DFT results

reaction intermediate for cleavage of the Al–Sb bond in AlCl2(H2O)-SbH2 (AlSb cluster model) by HF in aqueous solution, 3 further explicit waters, etchant at 1 mol/L, a path on which the metal first binds the new group; at this point: with the bond whole and a new group other than water on the metal by ωB97M-V/SMD//B3LYP-D4 => Al–Sb(leaving group) Wiberg bond index 0.89, charge of the central Al in Knizia's intrinsic atomic orbital scheme 0.95 e, intrinsic atomic orbital (IAO) charge of the departing antimony -0.03 e, Al–F Wiberg index for the newly created bond 0.48